Computed values

When CrCuMgTe3 (R3m) is calculated with r2SCAN+rVV10, the crystallographic density Dx is 5.94 g cm⁻³, the E_hull (compound itself excluded from the hull) is 104 meV/atom, the cohesive energy per atom is 3.33 eV/atom and the density of states at the Fermi level is 0.23 per eV per atom.
We ran r2SCAN+U on a (100)-oriented surface of Mn2O4Si (Pnma) and found that its γ_surf is 0.84 J m⁻².
When MgSc2Te4 (C2/m) is calculated with r2SCAN+rVV10, the computed minimum direct band gap is 1.02 eV.
We ran AFQMC on cohesion (with the RPA's size correction) on O6TeZn3 (R3) and found that its E_coh (AFQMC) is 3.79 eV/atom and its relative correlation contribution to the cohesive energy is 50 %.